Calculated properties

PET-OMAD-S (machine-learned potential) gives PtHgSeTe [P4/mmm, tetragonal] a B0 of 102 GPa.

SevenNet-l3i5 (machine-learned potential) predicts that Sc2GaN3 [I4/mmm, tetragonal] (at the lattice parameters of Sc2InN3) has a B0 of 136 GPa.

PET-OMat-S+D3(BJ) (machine-learned potential) gives Hf3Si3N8 [R3, rhombohedral] a B0 of 154 GPa.

PET-OMat-S (machine-learned potential) gives HfZr5N6 [P-6m2, hexagonal] a B0 of 233 GPa.